MACE-MPA-0 (machine-learned potential) gives CuAu-ordered GaSb₀.₅As₀.₅ ((110) in-plane biaxial strain of +1.6%, no out-of-plane cell relaxation) a lowest optical phonon at the zone centre (negative if imaginary) of 66.83 cm⁻¹. GGA-PBEsol gives B2 nickel monoaluminide (ε_[111] = -1%, uniaxial) a lowest optical phonon at the zone centre (negative if imaginary) of 301.1 cm⁻¹. MACE-MPA-0 (machine-learned potential) gives La₃TiAl₂O₉ [P4/mmm, No. 123] a lowest optical phonon at the zone centre (negative if imaginary) of 62.18 cm⁻¹. GGA-PBE gives Sn₃SSe₂ [P3̄m1, No. 164] a lowest optical phonon at the zone centre (negative if imaginary) of -34.20 cm⁻¹. PET-OMat-S (machine-learned potential) gives FeAuNi₂ [Pmma, No. 51] a lowest optical phonon at the zone centre (negative if imaginary) of 75.38 cm⁻¹. GGA-PBE predicts that CuAu-type In₀.₅Ga₀.₅As has a lowest optical phonon at the zone centre (negative if imaginary) of 59.63 cm⁻¹. PET-OMat-S (machine-learned potential) predicts that ordered HgS₀.₄Se₀.₄Te₀.₂ [I4̄m2, No. 119] has a lowest optical phonon at the zone centre (negative if imaginary) of 15.75 cm⁻¹. GGA-PBE gives marcasite-type osmium diphosphide a lowest optical phonon at the zone centre (negative if imaginary) of 151.9 cm⁻¹.